Calculated properties

r²SCAN gives Rh2Zn3Ga2 (C2/m) a number of 4d electrons per rhodium atom in filled states of 8.6, a normalized first moment of the occupied Rh 4d projected density of states about EF of -2.55 eV, a number of 3d electrons per zinc atom in filled states of 10, a normalized first moment of the occupied Zn 3d projected density of states about EF of -7.60 eV, a number of 4s electrons per gallium atom in filled states of 1.2 and a normalized first moment of the occupied Ga 4s projected density of states about EF of -7.02 eV.
r²SCAN gives Ag3ZnIn (P-1) a number of 5p electrons per indium atom in filled states of 2.8 and a normalized first moment of the occupied In 5p projected density of states about EF of -3.43 eV.
r²SCAN gives Mn23C6 (Fm-3m) a number of 3d electrons per manganese atom in filled states of 5.7, a normalized first moment of the occupied Mn 3d projected density of states about EF of -2.76 eV, a number of 2p electrons per carbon atom in filled states of 3.5 and a normalized first moment of the occupied C 2p projected density of states about EF of -5.39 eV.
r²SCAN predicts that Sc5MgGa4 (P4/mmm) has a number of 3d electrons per scandium atom in filled states of 2.0, a normalized first moment of the occupied Sc 3d projected density of states about EF of -1.71 eV, a number of 4s electrons per gallium atom in filled states of 1.2, a normalized first moment of the occupied Ga 4s projected density of states about EF of -6.72 eV, a number of 4p electrons per gallium atom in filled states of 2.4 and a normalized first moment of the occupied Ga 4p projected density of states about EF of -2.62 eV.
r²SCAN predicts that bismuth oxide fluoride (BiOF) (Pbcm) has a number of 6s electrons per bismuth atom in filled states of 1.8, a DOS-weighted average of E − E_VBM over occupied Bi 6s states of -7.79 eV, a number of 6p electrons per bismuth atom in filled states of 1.2, a DOS-weighted average of E − E_VBM over occupied Bi 6p states of -3.39 eV, a number of 2p electrons per oxygen atom in filled states of 5.0 and a DOS-weighted average of E − E_VBM over occupied O 2p states of -2.41 eV.
r²SCAN predicts that Cu2CdCl4 (P-42m) has a number of 3d electrons per copper atom in filled states of 9.9, a DOS-weighted average of E − E_VBM over occupied Cu 3d states of -0.76 eV, a number of 4d electrons per cadmium atom in filled states of 10, a DOS-weighted average of E − E_VBM over occupied Cd 4d states of -9.26 eV, a number of 3p electrons per chlorine atom in filled states of 5.6 and a DOS-weighted average of E − E_VBM over occupied Cl 3p states of -4.61 eV.
r2SCAN+U gives Tl2AcNp3O12 (C2/m) a number of 6s electrons per thallium atom in filled states of 1.8, a DOS-weighted average of E − E_VBM over occupied Tl 6s states of -2.69 eV, a number of 6p electrons per thallium atom in filled states of 0.4, a DOS-weighted average of E − E_VBM over occupied Tl 6p states of -2.53 eV, a number of 6d electrons per actinium atom in filled states of 0.9 and a DOS-weighted average of E − E_VBM over occupied Ac 6d states of -2.86 eV.
r2SCAN+rVV10 predicts that Tl3OBr (P63/mmc) has a number of 6s electrons per thallium atom in filled states of 1.7, a DOS-weighted average of E − E_VBM over occupied Tl 6s states of -4.21 eV, a number of 6p electrons per thallium atom in filled states of 0.8, a DOS-weighted average of E − E_VBM over occupied Tl 6p states of -3.32 eV, a number of 2p electrons per oxygen atom in filled states of 4.9 and a DOS-weighted average of E − E_VBM over occupied O 2p states of -2.22 eV.
r²SCAN gives Hf4RhPd3 (Pm) a number of 5d electrons per hafnium atom in filled states of 2.9, a normalized first moment of the occupied Hf 5d projected density of states about EF of -2.61 eV, a number of 4d electrons per rhodium atom in filled states of 8.3, a normalized first moment of the occupied Rh 4d projected density of states about EF of -3.17 eV, a number of 4d electrons per palladium atom in filled states of 9.1 and a normalized first moment of the occupied Pd 4d projected density of states about EF of -4.17 eV.
r²SCAN predicts that Y2Ni2Ga (Cmmm) has a number of 4p electrons per gallium atom in filled states of 2.3 and a normalized first moment of the occupied Ga 4p projected density of states about EF of -2.01 eV.
r²SCAN predicts that La3Rh3Ga2 (Cmcm) has a number of 5d electrons per lanthanum atom in filled states of 2.1, a normalized first moment of the occupied La 5d projected density of states about EF of -2.28 eV, a number of 4f electrons per lanthanum atom in filled states of 0.2, a normalized first moment of the occupied La 4f projected density of states about EF of -1.86 eV, a number of 4d electrons per rhodium atom in filled states of 8.4 and a normalized first moment of the occupied Rh 4d projected density of states about EF of -2.41 eV.
r2SCAN+U gives CdWSbO6 (P4_2nm) a number of 4d electrons per cadmium atom in filled states of 9.9, a DOS-weighted average of E − E_VBM over occupied Cd 4d states of -7.01 eV, a number of 5d electrons per tungsten atom in filled states of 3.2, a DOS-weighted average of E − E_VBM over occupied W 5d states of -4.53 eV, a number of 5s electrons per antimony atom in filled states of 0.7 and a DOS-weighted average of E − E_VBM over occupied Sb 5s states of -9.33 eV.
r²SCAN predicts that calcium ruthenium trioxide (CaRuO3) (Cmcm) has a number of 4d electrons per ruthenium atom in filled states of 5.9, a DOS-weighted average of E − E_VBM over occupied Ru 4d states of -3.58 eV, a number of 2p electrons per oxygen atom in filled states of 5.0 and a DOS-weighted average of E − E_VBM over occupied O 2p states of -4.06 eV.
r²SCAN predicts that Er3NiGaS7 (P63) has a number of 5d electrons per erbium atom in filled states of 1.8, a number of 3d electrons per nickel atom in filled states of 8.5, a DOS-weighted average of E − E_VBM over occupied Ni 3d states of -2.25 eV, a number of 4s electrons per gallium atom in filled states of 0.9, a DOS-weighted average of E − E_VBM over occupied Ga 4s states of -7.95 eV and a number of 4p electrons per gallium atom in filled states of 1.7.
r²SCAN predicts that ScCdSn (Cmmm) has a number of 5p electrons per tin atom in filled states of 3.3 and a normalized first moment of the occupied Sn 5p projected density of states about EF of -2.92 eV.
r2SCAN+rVV10 gives RbIrTe2 (R-3m) a number of 5p electrons per tellurium atom in filled states of 4.4 and a DOS-weighted average of E − E_VBM over occupied Te 5p states of -3.08 eV.